Q: What does DFT-r2SCAN give for the 24 Zn atoms in a-InGaZnO4 model prepared by cooling at 270 K/ps (defect-free, melt-quenched sample 4) (remark: not checked against measurements; a learned potential made the glass)?
A: The standard deviation over atoms of the initial-state Zn 1s shift is 0.27 eV, the lowest initial-state Zn 1s binding-energy shift (relative to their mean) is -0.58 eV and the highest initial-state Zn 1s binding-energy shift (relative to their mean) is 0.42 eV.